Crystal; System; Method; Remark; Average angle between the molecular tails and the surface normal [degrees]
bare Au(111) substrate; ordered monolayer of the sulfonic acid C12H26O3S (R-SO3H → RSO3* + ½ H2, R = dodecyl), 3.92 molecules per nm², 2 per cell; rev-vdW-DF2; "this kind of calculation missed its lab check; such tilts were far too large; without the herringbone reconstruction"; 46
pristine (100) face of TiC; ordered monolayer of the amine C8H19N (R-NH2 → RNH2*, R = octyl), 4.29 molecules per nm², 2 per cell; rev-vdW-DF2; "this kind of calculation missed its lab check; such tilts were far too large"; 42.5
bare Al(111) substrate; ordered monolayer of the amine C12H27N (R-NH2 → RNH2*, R = dodecyl), 4.15 molecules per nm², 2 per cell; rev-vdW-DF2; "this kind of calculation missed its lab check; such tilts were far too large"; 47
bare WC(0001), ending in W; ordered monolayer of the thiol C12H26S (R-SH → RS* + ½ H2, R = dodecyl), 5.47 molecules per nm², 2 per cell; rev-vdW-DF2; "this kind of calculation missed its lab check; such tilts were far too large"; 28.5